| crystal | space group | theory | result |
|---|---|---|---|
| tetragonal Lu2MoO6 | I-42m, no. 121 | GGA-PBEsol | C33 229.5 GPa; C44 38.60 GPa; polycrystalline Poisson's ratio ν (Hill average) 0.353; aggregate compressional wave velocity V_P 5.199 km s⁻¹; speed of sound (shear waves, polycrystal) 2.476 km s⁻¹; Debye temperature Θ_D from the average sound velocity 349.7 K |
| tetragonal LuOs2Al2B | P4/mmm, no. 123 | HSE | C33 299.3 GPa; C44 65.75 GPa; polycrystalline Poisson's ratio ν (Hill average) 0.251; aggregate compressional wave velocity V_P 5.359 km s⁻¹; speed of sound (shear waves, polycrystal) 3.088 km s⁻¹; Debye temperature Θ_D from the average sound velocity 408.7 K |
| rhombohedral MgCdO2 | R3m, no. 160 | GGA-PBEsol | C33 206.3 GPa; C44 22.15 GPa; polycrystalline Poisson's ratio ν (Hill average) 0.380; aggregate compressional wave velocity V_P 5.367 km s⁻¹; speed of sound (shear waves, polycrystal) 2.361 km s⁻¹; Debye temperature Θ_D from the average sound velocity 329.5 K |
| tetragonal GeSi4C5 | I-4m2, no. 119 | GGA-PBEsol | C33 372.3 GPa; C44 231.0 GPa; polycrystalline Poisson's ratio ν (Hill average) 0.173; Vickers hardness (empirical model) 27.02 GPa; aggregate compressional wave velocity V_P 10.88 km s⁻¹; speed of sound (shear waves, polycrystal) 6.842 km s⁻¹ |
| rhombohedral Ba2SrB2O6 | R-3m, no. 166 | GGA-PBEsol | C33 87.71 GPa; C44 25.29 GPa; polycrystalline Poisson's ratio ν (Hill average) 0.322; aggregate compressional wave velocity V_P 5.099 km s⁻¹; speed of sound (shear waves, polycrystal) 2.615 km s⁻¹; Debye temperature Θ_D from the average sound velocity 355.8 K |
| rhombohedral K2RbYI6 | R3, no. 146 | GGA-PBEsol | C33 10.42 GPa; C44 4.29 GPa; polycrystalline Poisson's ratio ν (Hill average) 0.368; aggregate compressional wave velocity V_P 2.002 km s⁻¹; speed of sound (shear waves, polycrystal) 0.915 km s⁻¹; Debye temperature Θ_D from the average sound velocity 84.72 K |
| tetragonal Al5P4Sb | I-4, no. 82 | GGA-PBEsol | C33 116.7 GPa; C44 53.95 GPa; largest normal-mode wavenumber at the simulation cell's Brillouin-zone center 425.1 cm⁻¹; polycrystalline Poisson's ratio ν (Hill average) 0.275; Vickers hardness (empirical model) 6.279 GPa; aggregate compressional wave velocity V_P 6.818 km s⁻¹ |
| rhombohedral SiSTe | R-3m, no. 166 | HSE06+D3(BJ) | C33 45.36 GPa; C44 13.67 GPa; polycrystalline Poisson's ratio ν (Hill average) 0.356 |
| tetragonal LaCu2GeSi | I4mm, no. 107 | GGA-PBEsol | C33 171.2 GPa; C44 80.66 GPa; polycrystalline Poisson's ratio ν (Hill average) 0.254; aggregate compressional wave velocity V_P 5.309 km s⁻¹; speed of sound (shear waves, polycrystal) 3.048 km s⁻¹; Debye temperature Θ_D from the average sound velocity 391.6 K |
| rhombohedral SrNi2Cd | R-3m, no. 166 | GGA-PBEsol | C33 82.97 GPa; C44 13.76 GPa; polycrystalline Poisson's ratio ν (Hill average) 0.320; aggregate compressional wave velocity V_P 3.903 km s⁻¹; speed of sound (shear waves, polycrystal) 2.010 km s⁻¹; Debye temperature Θ_D from the average sound velocity 243.7 K |
| tetragonal Ta3Cu2 | I4/mmm, no. 139 | GGA-PBEsol | C33 308.9 GPa; C44 82.95 GPa; polycrystalline Poisson's ratio ν (Hill average) 0.336; aggregate compressional wave velocity V_P 4.499 km s⁻¹; speed of sound (shear waves, polycrystal) 2.234 km s⁻¹; Debye temperature Θ_D from the average sound velocity 300.6 K |
| rhombohedral Zr2V3Ir | R-3m, no. 166 | GGA-PBEsol | C33 302.4 GPa; C44 77.85 GPa; polycrystalline Poisson's ratio ν (Hill average) 0.338; aggregate compressional wave velocity V_P 5.594 km s⁻¹; speed of sound (shear waves, polycrystal) 2.768 km s⁻¹; Debye temperature Θ_D from the average sound velocity 366.4 K |